Calculated properties

1. methylated amorphous SiO2 (a model of SiOCH), with 2.8 Si-CH3 and 1.4 OH per nm², reaction O-H* + SiMe2(nBu)(NMe2) → O-SiMe2(nBu)* + HNMe2 (SiMe2(nBu)(NMe2) = butyl(dimethylamino)dimethylsilane), 1.45 nm² cell, gas at 10 Pa: transition-state theory on ωB97M-V//r2SCAN+rVV10 (remark: r2SCAN+rVV10 missed its lab check on sticking probabilities; one patch of a glass that a learned potential made; the slab may have a lower form) log10 of the net rate per site in s⁻¹, ignoring competing reactions (150 °C) 1.2, log10 of the net rate per site in s⁻¹, ignoring competing reactions (250 °C) 0.2, log10 of the net rate per site in s⁻¹, ignoring competing reactions (350 °C) -0.4, log10 of the net rate per site in s⁻¹, ignoring competing reactions (450 °C) -0.8
2. bare tungsten(110), reaction [C2H3O2]* + AlMe2(OiPr) → Me* + [C2H3O2]AlMe(OiPr)* (AlMe2(OiPr) = isopropoxodimethylaluminium) at a full inhibitor layer of acetic acid (bound by AcOH → C2H3O2* + ½ H2; 7.4 per nm²), surface cell area 1.48 nm², p = 10 Pa: transition-state theory on rev-vdW-DF2//r2SCAN+rVV10 (remark: not checked against measurements; a higher saddle may lie on the way; from a constrained structure, not a true saddle; the product can fall back, so it assumes a further step that takes 1 s; with estimated vibrations) log10 of the net rate per site in s⁻¹, ignoring competing reactions (150 °C) -22.8, log10 of the net rate per site in s⁻¹, ignoring competing reactions (250 °C) -21.4, log10 of the net rate per site in s⁻¹, ignoring competing reactions (350 °C) -20.5